When a surface Ti atom (bonded to 5 N, and to Cl of the adsorbate; level with the adsorbate-free surface's top heavy atom) beside reacted SiMe3Cl (split into C3H9Si (on N and Ti) and Cl (on Ti)) on bare (100) face of TiN (areal coverage of 0.86 per square nanometer) is calculated with PBEsol ΔSCF on r²SCAN+rVV10 geometries (remark: its lab check passed, but had no case like this; other products may be lower), the ΔEB(Ti 2p3/2) relative to the substrate line is 0.34 eV.